Computed values

At the LDA + Kubo-Greenwood on PBEsol geometries level, Ti54Al36N10 in the amorphous state (melt-quenched, atoms at rest) (remark: the same calculation in r2SCAN missed its lab check on glasses; a learned potential made the glass) shows a resistivity at 0 K of 201 μΩ-cm.
According to r²SCAN + Kubo-Greenwood on PBEsol geometries, random substitution of aluminum by magnesium in scandium trialuminide (Al3Sc) (space group Pm-3m, #221) (5.8 per 100 lattice sites, or 8% of the Al sites, atoms at rest, averaged over directions) has an electrical resistivity in the T → 0 limit of 10.6 μΩ-cm and a specific residual resistivity of the defects ρ0/c of 1.8 μΩ cm per % of sites.
According to LDA + Kubo-Greenwood on PBEsol geometries, random substitution of aluminum by germanium in aluminum (Al) (space group Fm-3m, #225) (12.0 per 100 lattice sites, atoms at rest, averaged over directions) has an electrical resistivity in the T → 0 limit of 6.3 μΩ-cm and a specific residual resistivity of the defects ρ0/c of 0.52 μΩ cm per % of sites.
At the LDA + Kubo-Greenwood on PBEsol geometries level, Ti24W36N40 in the amorphous state (melt-quenched, atoms at rest) (remark: the same calculation in r2SCAN missed its lab check on glasses; its elements have begun to separate, so it may depend on the cell's size; a learned potential made the glass) shows a resistivity at 0 K of 222 μΩ-cm.
At the LDA + Kubo-Greenwood on PBEsol geometries level, randomly placed Ag atoms on Rh sites in Rh (space group Fm-3m) (2.9 per 100 lattice sites, atoms at rest, averaged over directions) shows an electrical resistivity in the T → 0 limit of 6.6 μΩ-cm and a specific residual resistivity of the defects ρ0/c of 2.3 μΩ cm per % of sites.
According to LDA + Kubo-Greenwood on PBEsol geometries, Ir60Ta15N25 in the amorphous state (melt-quenched, atoms at rest) (remark: the same calculation in r2SCAN missed its lab check on glasses; its elements have begun to separate, so it may depend on the cell's size; a learned potential made the glass) has a resistivity at 0 K of 171 μΩ-cm.
According to LDA + Kubo-Greenwood on PBEsol geometries, random substitution of nickel by tungsten in nickel monosilicide (NiSi) (space group Pnma, #62) (3.1 per 100 lattice sites, or 6% of the Ni sites, atoms at rest, averaged over directions) has an electrical resistivity in the T → 0 limit of 76.6 μΩ-cm and a specific residual resistivity of the defects ρ0/c of 25 μΩ cm per % of sites.
At the LDA + Kubo-Greenwood on PBEsol geometries level, random substitution of copper by manganese in copper (Cu) (space group Fm-3m, #225) (2.9 per 100 lattice sites, begun with parallel moments, atoms at rest, averaged over directions, two spin channels in parallel) (remark: over 15% unsure, as the sampled cells differ; spin mixing could raise it severalfold; functionals differ widely on it; from only two cells) shows an electrical resistivity in the T → 0 limit of 3.0 μΩ-cm and a specific residual resistivity of the defects ρ0/c of 1.0 μΩ cm per % of sites.
According to LDA + Kubo-Greenwood on PBEsol geometries, Ti60W15N25 in the amorphous state (melt-quenched, atoms at rest) (remark: the same calculation in r2SCAN missed its lab check on glasses; a learned potential made the glass) has a resistivity at 0 K of 179 μΩ-cm.
At the PBEsol + Kubo-Greenwood level, random substitution of molybdenum by silver in molybdenum (Mo) (space group Im-3m, #229) (12.0 per 100 lattice sites, atoms at rest, averaged over directions) shows an electrical resistivity in the T → 0 limit of 63.5 μΩ-cm and a specific residual resistivity of the defects ρ0/c of 5.3 μΩ cm per % of sites.